When the first transition state in the aqueous oxidation of the Si-P bond of Si(OH)3-PH2 (a cluster model of phosphorus-doped silicon) by H2O2 (3 further explicit waters, etchant at 1 mol/L, multistep oxidation; at this point: Si-O forms and H transfer) is calculated with ωB97M-V/SMD//B3LYP-D4, the Wiberg bond index (WBI) for the Si-P bond to the departing group is 0.86, the net atomic charge of the silicon centre from intrinsic atomic orbitals is 1.60 e, the leaving P atom charge (IAO) is -0.23 e and the Wiberg index for the partially formed Si-O bond is 0.37.